Relaxed structures from a DFT study of an As dangling bond (backed by three Ga) near the interface of HfO2 on GaAs(110)

They can include metastable forms and reference structures, such as a clean host or a free molecule. Learned potentials proposed many of the starting structures, and made any amorphous part.

A reaction's end (As48Ga48H6Hf39NO78, net moment 1 μB), relaxed in HSE06:
220
Lattice="11.3358 0 0 0 12.0234 0 -0.0142 0.5917 27.5038" pbc="T T T"
As 7.113 0.114 0.052
Ga 8.252 2.26 0.105
As 7.524 8.352 0.234
As 1.278 0.129 0.283
As 6.872 4.305 0.279
Ga 2.859 2.05 0.441
As 1.314 3.998 0.437
Ga 2.65 10.155 0.538
Ga 8.847 10.453 0.536
Ga 8.547 6.001 0.568
As 1.284 8.08 0.716
Ga 2.583 6.001 0.792
Ga 5.87 0.193 2.218
As 9.82 2.179 2.198
As 4.322 10.254 2.322
Ga 0.067 0.262 2.392
As 4.313 2.112 2.427
Ga 11.301 4.095 2.444
Ga 5.668 4.161 2.421
Ga 5.683 8.233 2.387
As 4.321 6.195 2.457
As 9.934 6.176 2.546
As 10.02 10.279 2.62
Ga 11.28 8.215 2.699
Ga 8.525 2.159 4.306
As 1.458 0.222 4.422
As 7.087 0.176 4.365
Ga 2.932 2.173 4.447
As 1.465 4.167 4.393
As 7.088 4.15 4.421
As 7.113 8.206 4.392
Ga 2.888 10.237 4.385
Ga 2.877 6.19 4.472
Ga 8.47 6.161 4.495
Ga 8.504 10.233 4.518
As 1.488 8.207 4.553
As 9.941 2.187 6.331
Ga 0.033 0.193 6.445
Ga 5.692 0.185 6.381
Ga 0.037 4.186 6.389
Ga 5.697 4.176 6.449
As 9.942 6.19 6.449
Ga 5.682 8.213 6.414
As 4.264 10.215 6.413
As 4.28 2.182 6.478
As 4.295 6.189 6.466
Ga 0.028 8.198 6.528
As 9.955 10.204 6.491
Ga 8.527 2.189 8.351
As 1.465 4.199 8.375
As 7.103 4.187 8.45
As 7.102 8.213 8.425
Ga 2.843 10.219 8.438
As 7.122 12.194 8.367
As 1.416 0.188 8.483
Ga 2.85 2.175 8.475
Ga 2.878 6.201 8.484
Ga 8.517 6.198 8.451
As 1.455 8.191 8.508
Ga 8.551 10.197 8.502
As 9.983 2.214 10.328
Ga 5.681 12.201 10.347
Ga 0.068 4.212 10.364
Ga 5.636 4.186 10.442
As 9.935 6.185 10.445
Ga 5.654 8.246 10.421
As 4.243 2.165 10.485
As 4.27 6.219 10.503
Ga 0.058 8.153 10.531
As 4.206 10.228 10.46
As 10.001 10.17 10.507
Ga 0.028 12.217 10.542
Ga 8.497 2.293 12.246
As 7.288 12.195 12.207
As 1.527 4.186 12.326
As 7.028 4.207 12.441
Ga 8.387 6.226 12.354
As 7.026 8.242 12.427
Ga 8.576 10.129 12.499
Ga 2.74 10.22 12.493
Ga 2.908 2.144 12.586
Ga 2.977 6.16 12.633
As 1.456 8.126 12.566
As 1.365 12.243 12.639
Ga 5.685 12.116 13.938
As 10.02 2.357 14.19
Ga -0.006 4.516 14.151
As 9.668 6.255 14.406
Ga 11.183 8.206 14.425
As 4.166 10.244 14.401
Ga 5.683 4.181 14.533
Ga 5.647 8.253 14.486
As 4.348 2.074 14.56
Ga 11.116 12.243 14.627
As 4.282 6.205 14.732
As 9.794 10.2 14.676
H 8.972 2.423 15.28
O 1.149 5.07 15.44
O 6.467 11.7 15.61
H 6.632 8.457 15.686
O 7 4.151 15.969
O 0.402 8.036 16.318
O 0.069 0.743 16.506
Hf 4.362 11.947 16.622
Hf 8.315 5.636 16.744
Hf 1.577 6.273 16.83
O 8.655 7.898 17.223
O 9.052 3.834 17.301
Hf 10.233 9.073 17.346
Hf 7.221 11.629 17.4
O 3.064 1.217 17.452
O 5.843 1.213 17.478
O 6.522 6.323 17.455
O 2.73 10.778 17.494
Hf 10.374 2.344 17.649
Hf 6.916 2.881 17.627
O 8.513 1.329 17.689
O 2.906 4.939 17.697
O 3.249 7.502 17.656
O 5.357 10.531 17.769
O 8.971 10.669 17.805
O 5.094 3.81 17.896
O 0.254 5.575 18.067
Hf 4.644 5.962 18.061
Hf 1.286 12.216 18.052
O 1.066 2.482 18.2
Hf 3.197 3.041 18.377
Hf 3.702 9.315 18.495
O 8.717 5.959 18.747
O 0.046 10.436 18.685
Hf 7.429 7.579 18.952
O 10.802 0.948 19.123
O 10.621 7.959 19.071
O 5.296 7.793 19.265
O 7.256 11.767 19.495
Hf 9.326 11.695 19.605
O 7.157 3.233 19.661
O 10.409 3.474 19.669
Hf 10.548 5.947 19.653
O 2.15 9.099 19.88
O 7.715 9.278 19.907
O 1.929 0.702 19.967
O 4.324 2.177 20.032
O 2.24 3.781 20.035
O 4.925 5.28 20.019
O 4.23 10.326 20.237
Hf 0.715 2.43 20.428
Hf 0.164 9.171 20.391
Hf 6.288 10.451 20.684
Hf 8.771 3.399 20.933
O 7.258 6.83 20.851
O 8.927 1.256 20.97
Hf 5.517 3.486 20.953
O 0.669 6.393 21.05
O 10.126 10.614 21.102
Hf 3.485 0.605 21.22
O 9.403 5.287 21.235
Hf 5.281 6.853 21.324
O 3.301 7.078 21.466
O 5.423 12.128 21.549
Hf 2.269 5.174 21.563
O 10.046 8.055 21.699
Hf 3.137 9.169 21.77
O 5.312 8.841 21.977
O 0.147 1.293 22.067
O 0.902 3.699 22.105
O 7.214 4.329 22.12
O 4.097 4.278 22.245
O 1.142 8.917 22.239
O 7.529 10.863 22.355
O 3.009 11.086 22.523
O 2.884 1.877 22.562
Hf 8.177 6.253 22.602
O 5.916 2.322 22.69
Hf 9.183 9.576 22.757
Hf 9.658 0.889 22.862
O 9.307 2.982 22.857
Hf 0.196 7.258 23.072
O 5.919 6.505 23.222
Hf 6.221 12.306 23.35
O 1.777 5.9 23.385
O 7.745 8.262 23.397
O 9.987 6.06 23.623
Hf 0.949 2.396 23.73
O 10.022 11.142 23.806
O 7.891 1.122 24.037
Hf 4.201 3.015 23.95
Hf 7.587 3.159 24.005
O 3.495 8.877 23.964
Hf 5.857 8.665 24.102
O 5.412 10.652 24.149
O 10.258 8.614 24.189
O 4.562 0.953 24.466
O 7.825 5.277 24.488
Hf 3.396 11.347 24.517
O 10.709 1.446 24.594
O 1.723 12.455 24.64
O 2.415 3.186 24.844
O 3.986 5.001 24.784
O 0.189 4.192 24.869
O 5.905 3.482 25.01
Hf 5.8 5.618 25.172
O 0.844 7.277 25.164
Hf 2.015 5.225 25.276
O 0.964 9.872 25.333
Hf 9.827 5.041 25.351
Hf -0.014 11.676 25.378
O 5.445 7.474 25.606
Hf 2.513 8.513 25.663
O 8.818 3.335 25.799
Hf 10.68 8.583 26.096
N 6.52 9.627 26.234
H 6.806 10.607 26.187
O 3.444 10.289 26.31
O 3.013 6.725 26.426
H 8.645 8.684 26.486
H 5.551 9.699 26.55
O 9.83 6.642 26.609
O 10.139 10.553 26.674
H 3.919 2.657 26.807
